[r2SCAN] trigonal Ca3AuIn3Ge2 [P31m, no. 157], neutral H interstitial defect, calculated in a cell of 27 atoms: maximum atomic displacement in the host lattice = 0.125 Å
[PBEsol] SiGe [P-1], neutral Li interstitial, 32-atom cell: maximum atomic displacement in the host lattice = 0.097 Å
[r2SCAN] monoclinic BaAu3Si [C2/m, no. 12], neutral Ba-on-Au antisite (8-fold site), calculated in a cell of 30 atoms: maximum atomic displacement in the host lattice = 0.531 Å
[r2SCAN] orthorhombic Sr2HfTe4 [Pbam, no. 55], neutral O interstitial defect, calculated in a cell of 28 atoms: maximum atomic displacement in the host lattice = 0.826 Å
[r2SCAN] trigonal CaPt3B [P-31m, no. 162], neutral Ca interstitial, calculated in a cell of 30 atoms: maximum atomic displacement in the host lattice = 1.501 Å
[r2SCAN] A-site-ordered spinel CuGaCr4S8, neutral Cu interstitial, calculated in a cell of 28 atoms (remark: not the ground state): maximum atomic displacement in the host lattice = 0.241 Å
[rVV10] rhombohedral Zr3NbS8 [R-3m, no. 166], neutral S interstitial, calculated in a cell of 24 atoms: maximum atomic displacement in the host lattice = 0.811 Å
[r2SCAN] Y3Pd8Cu [Cm], neutral C interstitial, 36-atom cell: maximum atomic displacement in the host lattice = 0.595 Å
[r2SCAN+D3(BJ)] monoclinic Hf3PtSe8 [C2/m, no. 12], neutral H interstitial defect, calculated in a cell of 36 atoms: maximum atomic displacement in the host lattice = 0.561 Å
[r2SCAN] monoclinic HgZn4Se2Te3 [Cm, no. 8], neutral H interstitial defect, calculated in a cell of 30 atoms: maximum atomic displacement in the host lattice = 0.267 Å
[r2SCAN] rhombohedral CrZrCN [R3m, no. 160], neutral H interstitial defect, calculated in a cell of 28 atoms (remark: not the ground state): maximum atomic displacement in the host lattice = 0.143 Å
[PBEsol] UCaO4 [R-3m], neutral F interstitial, 24-atom cell: maximum atomic displacement in the host lattice = 0.211 Å
[r2SCAN] trigonal Mg2HgZnS4 [P3m1, no. 156], neutral F interstitial defect, calculated in a cell of 32 atoms: maximum atomic displacement in the host lattice = 0.307 Å
[r2SCAN] rhombohedral Sr2CuO2Cl [R-3m, no. 166], neutral Sr interstitial, calculated in a cell of 24 atoms: maximum atomic displacement in the host lattice = 0.897 Å
[r2SCAN] monoclinic La5YSb6 [C2/m, no. 12], neutral Cu interstitial defect, calculated in a cell of 36 atoms: maximum atomic displacement in the host lattice = 0.164 Å
[r2SCAN] tetragonal Ca2MgPt7P3 [I-4m2, no. 119], neutral Mg interstitial, calculated in a cell of 26 atoms: maximum atomic displacement in the host lattice = 0.191 Å
[r2SCAN] tetragonal Pd3Ni3GeSi5 [P4mm, no. 99], neutral O interstitial defect, calculated in a cell of 48 atoms: maximum atomic displacement in the host lattice = 0.520 Å
[r2SCAN] rhombohedral Cs3Ag3P2 [R-3m, no. 166], neutral Cs interstitial, calculated in a cell of 32 atoms: maximum atomic displacement in the host lattice = 1.565 Å
[r2SCAN] Si2C [P2/m], neutral C interstitial, 24-atom cell: maximum atomic displacement in the host lattice = 0.568 Å
[r2SCAN] Si3C [Cmcm], neutral O interstitial, 32-atom cell: maximum atomic displacement in the host lattice = 0.352 Å
[r2SCAN] rhombohedral Ti4NbMo3C4 [R3m, no. 160], neutral H interstitial defect, calculated in a cell of 24 atoms: maximum atomic displacement in the host lattice = 0.006 Å
[PBEsol] triclinic Pb7SSe2Te4 [P1, no. 1], neutral Pb interstitial, calculated in a cell of 28 atoms (remark: doubtful: the result may have an error that comes from the set-up or the analysis): maximum atomic displacement in the host lattice = 3.316 Å
[r2SCAN] CdZn3S3Te [Cm], neutral Te interstitial, 32-atom cell: maximum atomic displacement in the host lattice = 1.599 Å
[r2SCAN] cubic FrSrF3 [Pm-3m, no. 221], neutral Kr interstitial defect, calculated in a cell of 35 atoms: maximum atomic displacement in the host lattice = 0.829 Å